{"formula": "ZrVAl", "sg": "Imma", "xc": "r2SCAN", "minimum V–V interatomic distance [Å]": 2.63, "d_NN(V–Al) [Å]": 2.67, "d_NN(Zr–V) [Å]": 3.07}
{"formula": "FeNp2N3", "sg": "No. 71", "xc": "r2SCAN", "d_NN(Fe–N) [Å]": 1.87, "d_NN(Np–N) [Å]": 2.32}
{"formula": "AgCu2SiF8", "sg": "No. 2", "xc": "r2SCAN", "d_NN(Si–F) [Å]": 1.69, "d_NN(Cu–F) [Å]": 1.97, "d_NN(Ag–F) [Å]": 2.39}
{"formula": "C4H16I4N2O2Sn", "sg": "No. 14", "xc": "r²SCAN+rVV10", "d_NN(H–O) [Å]": 0.97, "d_NN(N–H) [Å]": 1.03, "d_NN(H–C) [Å]": 1.09, "d_NN(H–I) [Å]": 2.69, "d_NN(Sn–I) [Å]": 3.14}
{"formula": "Rb2MoF7", "sg": "No. 31", "xc": "r²SCAN+U", "d_NN(Mo–F) [Å]": 1.93, "d_NN(Rb–F) [Å]": 2.82}
{"formula": "SrY4Mg5", "sg": "P4/mmm", "xc": "r2SCAN", "d_NN(Y–Mg) [Å]": 3.30, "d_NN(Sr–Mg) [Å]": 3.60}
{"formula": "Sc2MnGe2", "sg": "No. 12", "xc": "r2SCAN", "d_NN(Mn–Ge) [Å]": 2.43, "minimum Ge–Ge interatomic distance [Å]": 2.54, "d_NN(Sc–Ge) [Å]": 2.79}
{"formula": "Ag5Ge2O6", "sg": "No. 162", "xc": "r2SCAN", "d_NN(Ge–O) [Å]": 1.94, "d_NN(Ag–O) [Å]": 2.29}
{"formula": "Ti3V2N4", "sg": "No. 12", "xc": "r2SCAN", "d_NN(V–N) [Å]": 1.97, "d_NN(Ti–N) [Å]": 2.05}
{"formula": "TaWIr2", "sg": "No. 47", "xc": "r2SCAN", "minimum Ir–Ir interatomic distance [Å]": 2.74, "d_NN(W–Ir) [Å]": 2.76, "d_NN(Ta–Ir) [Å]": 2.80}
{"formula": "LuNbO4", "sg": "No. 12", "xc": "r2SCAN", "d_NN(Nb–O) [Å]": 1.81, "d_NN(Lu–O) [Å]": 2.13}
{"formula": "BaNi2Ga9", "sg": "No. 191", "xc": "r2SCAN", "d_NN(Ni–Ga) [Å]": 2.28, "d_NN(Ba–Ga) [Å]": 3.51}